First-principles data

crystal	space group	theory	result
Ca₂FeIr₃Ga₄	P-4m2	r2SCAN	magnetic moment at the Ca site -0.03 μ_B; magnetic moment at the Fe site 2.80 μ_B
V₄InGeN₂	P-6m2	r2SCAN	magnetic moment at the In site -0.05 μ_B; magnetic moment at the Ge site 0.05 μ_B
TiNi₉In₂	P4/mmm	r2SCAN	magnetic moment at the Ti site -0.12 μ_B
CsCo₂RhCl₈	R-3	r2SCAN+U+rVV10	magnetic moment at the Co site 2.55 μ_B; magnetic moment at the Rh site 0.04 μ_B